DFT results

formula; method; remark; result
XeIF₇(112)/cubic ZrO₂(110); r²SCAN+rVV10; -; "work of separation 1.02 J/m²; shortest distance across 1.99 Å; interface dipole 2.17 eV"
Pnma MoGe2(001) on Fd-3m Ti2C(111); r²SCAN+rVV10; -; "work of separation 4.44 J/m²; shortest distance across 2.02 Å; contact potential -0.771 eV"
Ca(100)/CuAl₂(101); r²SCAN+rVV10; -; "work of separation 1.85 J/m²; shortest distance across 2.75 Å; contact potential -1.86 eV"
rhombohedral Al₂O₃(011̄2)/PbTe(111), fit 2; r²SCAN+rVV10; -; "work of separation 0.425 J/m²; shortest distance across 2.59 Å; interface dipole 0.234 eV"
F-43m CdTe(110) on Ibam Ba2ZnAs2(010); r²SCAN+rVV10; -; "work of separation 0.466 J/m²; shortest distance across 2.78 Å; interface dipole 1.74 eV"
P63/mmc La(0001) on Pnma SrY2O4(101); r²SCAN+rVV10; this method failed a lab check: work of separation; work of separation 1.19 J/m²
HfIr₃(111)/AlN(112̄0); r²SCAN+rVV10; this method failed a lab check: work of separation; work of separation 2.79 J/m²
In(110)/CaGeN₂(110); r²SCAN+rVV10; this method failed a lab check: work of separation; work of separation 1.05 J/m²